| Formula | Symmetry | Functional | Elastic shear modulus [GPa] | Young's modulus [GPa] |
|---|---|---|---|---|
| orthorhombic Ba3CrO6 | Cmc21, orthorhombic | r2SCAN+U | 16 | 41 |
| LaTiOSe2 | C2/m | r2SCAN | 48 | 123 |
| rhombohedral LaAgO2 | R-3m, rhombohedral | r2SCAN | 23 | 64 |
| tetragonal BaAgSeF | P4/nmm, tetragonal | r2SCAN | 24 | 63 |
| CsTmHgS3 | Cmcm | r2SCAN+rVV10 | 21 | 51 |
| α-Sr2Cu(BO3)2 | - | r2SCAN+U | 33 | 88 |
| Ba2Pt3 | Cmce | r2SCAN | 26 | 70 |
| hexagonal Al4Te3S | P63mc, hexagonal | r2SCAN+rVV10 | 17 | 42 |
| orthorhombic LaGeH | Pnma, orthorhombic | r2SCAN | 49 | 121 |
| Zr2Co6B | Fm-3m | r2SCAN | 91 | 238 |
| trigonal ZrVCl6 | P-31c, trigonal | r2SCAN+D3 | 11 | 26 |
| orthorhombic Sc3AgS | Cmcm, orthorhombic | r2SCAN | 39 | 102 |
| monoclinic Zn3Ta2O8 | C2/c, monoclinic | PBEsol | 43 | 117 |
| tetragonal Ba3Sc2O6 | I4/mmm, tetragonal | r2SCAN | 49 | 126 |
| tetragonal LaIrAs | I41md, tetragonal | PBEsol | 35 | 97 |
| orthorhombic TaPt | Pmma, orthorhombic | PBEsol | 119 | 312 |